| Formula | Space group | System | Method | Remark | Result |
|---|---|---|---|---|---|
| reaction IrCl(CO)3* → IrCl(CO)2* + CO* on Si-terminated IrSi(011) (axes b < a < c) precovered with 7.6 Si per nm² | - | 1.57 nm² cell | harmonic transition-state theory on r2SCAN+rVV10//rev-vdW-DF2 | the same calculation in rev-vdW-DF2 missed its lab check on clean surfaces' barriers; only an estimate, as no saddle converged; may be too fast, as any rise to the separated fragments isn't counted | log10 of the reaction probability per incident gas molecule at 300 °C 0.0 |
| monoclinic ZrO₂ | P2₁/c | Ge–Si defect pair (Ge_Zr–Si_Zr), charge -1, spin 1/2, about C1 symmetry, nucleus: Zr with 7 O at 2.05 to 2.27 Å, 3.64 Å from the atom with the most spin | HSE06 | this charge is never the stable one; the isotropic part lacks core polarization | ⁹¹Zr anisotropic hyperfine coupling constant b (A∥ = a + 2b) -1.17 MHz |
| clean Ru(0001) | - | ordered monolayer of the phosphonic acid C18H39O3P (R-PO(OH)2 → RPO3H* + ½ H2, R = octadecyl), 3.97 molecules per nm², 1 per cell | BEEF-vdW on rev-vdW-DF2 geometries | not checked against measurements | reaction energy per molecule relative to the uncoated surface and gas-phase molecules (negative = favorable) -2.65 eV; Φ_bare 5.23 eV |
| amorphous In-Ga oxide (In:Ga = 3:1) | - | Ga atom (bonded to 5 O at 1.86 to 2.00 Å), defect-free, quenched sample 6 | r2SCAN with semicore states | such values missed their lab check; a learned potential made the glass; the sign means little, as η is near 1 | C_Q(⁷¹Ga) 22.8 MHz |
| non-crystalline In–Ga–Zn oxide with [In]:[Ga]:[Zn] = 2:1:3 | - | Zn atom (bonded to 5 O at 2.04 to 2.16 Å), defect-free, quenched sample 6 | LAK on r2SCAN geometries | such values missed their lab check; a learned potential made the glass | C_Q(⁶⁷Zn) 17.8 MHz |
| hydroxylated wurtzite ZnO(101̄0) with 3.0 terminal OH, 3.0 bridging OH and 3.0 H₂O per nm² | - | reaction O-H* + AlMe3 → O-AlMe2* + CH4 (first ligand exchange), 1.34 nm² cell | r2SCAN+rVV10 | - | bond distance of the new Al-O bond in the product state 1.88 Å |
| AlN(10-10), with one NH2 on each top Al and one H on each top N | - | surface N atom (bonded to 2 H and Al, and to Al of the adsorbate; donating 2 H bonds to N; 0.1 Å above the adsorbate-free surface's top heavy atom) beside intact adsorbed AlMe3, coverage 1.08 per nm² | r2SCAN ΔSCF on r2SCAN+rVV10 geometries | its lab check passed, but had no case like this | N 1s core-level binding energy (CLBE, from the surface's pre-adsorption vacuum level, aligned to one measured peak) 402.79 eV; N 1s CLS relative to the substrate component 1.92 eV; N 1s core-level shift excluding final-state screening, relative to the same line of the substrate 0.95 eV; final-state contribution to the N 1s core-level shift relative to the substrate peak 0.97 eV |
| zinc-blende InAs | F-43m | interstitial Zn, charge +2 | PBEsol (partly with r2SCAN force constants) + T-matrix | not checked against measurements; the defect's scattering is probably a little low; a charged defect's resonance can depend on the cell's size; the host's gap nearly or wholly closes in this functional | lowest phonon resonance frequency (sharp or broad resonance) in the scattering phase shifts 2.2 THz |
| (0001) LaF₃ | - | ligand transfer F* + GaCl3 → Cl* + GaFCl2, which hands Cl to a top La atom (originally bonded to 9 F), 1.33 nm² cell | transition-state theory on r2SCAN+rVV10 | this method missed its lab check on barriers; a higher saddle may lie on the way; a lower path may exist; the products lie above the transition state | log10 k_ads→TS (s⁻¹) at 150 °C, adsorbed state as reactant -0.7; log10 k_ads→TS (s⁻¹) at 250 °C, adsorbed state as reactant 1.7; log10 k_ads→TS (s⁻¹) at 350 °C, adsorbed state as reactant 3.4 |
| Si | - | As–Se defect pair (As_Si–Se_Si), charge 0, spin 1/2, about C3v symmetry, nucleus: Si with 4 Si at 2.34 to 2.36 Å, 5.8 Å from the atom with the most spin, mean of 3 alike | HSE06 | probably depends on the cell's size; the isotropic part lacks core polarization | isotropic ²⁹Si hyperfine parameter A_iso -18.1 MHz; silicon-29 dipolar hyperfine coupling constant (A∥ − A_iso)/2 -0.39 MHz |
| fluorite CaF₂ | - | La–H defect pair (La_Ca–Hᵢ), charge 0, C4v symmetry, local vibrational mode: the 2nd highest of 2, 2-fold degenerate | PBEsol at r2SCAN's lattice | - | ν_harm 915 cm^-1 |
| m-HfO₂ | - | Si–Si defect pair (Si_Hf–Si_Hf), charge +1, spin 1/2, about C1 symmetry, nucleus: Si with 4 O at 1.65 to 1.71 Å, part of the defect, 3.2 Å from the atom with the most spin | HSE06 | the isotropic part lacks core polarization | isotropic ²⁹Si hyperfine parameter A_iso 0.20 MHz; silicon-29 dipolar hyperfine coupling constant (A∥ − A_iso)/2 -0.28 MHz |
| the reaction Pt(CH3)3(Cp)* → Pt(CH2)(CH3)2(Cp)* + H* on Pt(111) | - | - | harmonic transition-state theory on optB88-vdW//rev-vdW-DF2 | the same calculation in rev-vdW-DF2 missed its lab check on barriers; an adsorbate's ring lies on the surface, and has nearly left its metal | log10 of the reverse rate constant in s⁻¹ at 300 °C, per site at unit coverages -5.8 |
| gas-phase ion-pair formation e⁻ + SnCl3(hfac) → SnCl3⁺ + hfac⁻ + e⁻ | - | hfac: hexafluoroacetylacetonato | B2GP-PLYP-D3(BJ)//ωB97X-D3(BJ) | not checked against measurements | 0 K thermochemical threshold energy 7.72 eV |
| non-crystalline In–Ga–Zn oxide with [In]:[Ga]:[Zn] = 1:3:6 | - | O atom (bonded to 1 Ga and 2 Zn; 3.12 Å from the defect) at an O vacancy with one H 4.2 Å away (charge -1; as H on metal; the missing O was bonded to 1 Ga and 3 Zn; the metals nearest to the vacant site are Zn at 1.4 Å, Zn at 1.4 Å, Zn at 1.6 Å, Zn at 3.4 Å and Zn at 3.4 Å) | r2SCAN | not checked against measurements; a learned potential made the glass; metals trap two of the electrons, and in HSE06 such forms are almost never as stable as charge +1; without the cell's charged background, about 0.2 eV higher per unit of positive charge; with the core hole its sign may differ | O 1s BE shift (initial state only) vs. mean O BE of the defect-free film -0.14 eV; defect-induced initial-state shift in the O 1s binding energy of the same atom -0.05 eV |
| amorphous Si3N4 with 4.3 NH2 and 4.3 NH per nm² | - | etch step (*N)SiF3 + HF(g) → *NH + SiF4(g) (HF breaking the last Si-N back bond; once the site has reacted with 2 HF; the site also has a dative bond to *NH2), at the Si that starts bonded to F at 1.61, F at 1.61, F at 1.63, N at 1.73 and N at 2.15 Å, whose 1.73 Å bond breaks, 1.16 nm² cell | r2SCAN+rVV10 | not checked against measurements; its edge-sharing tetrahedra may be unusually reactive; one patch of a glass that a learned potential made; one site of one small amorphous model; the surface is metastable, as it has a lower form | relative energy of the separated products (separated reactants = 0) -0.49 eV; relative energy of the adsorbed product state (separated reactants = 0) -1.18 eV; desorption energy of the gas-phase product 0.69 eV |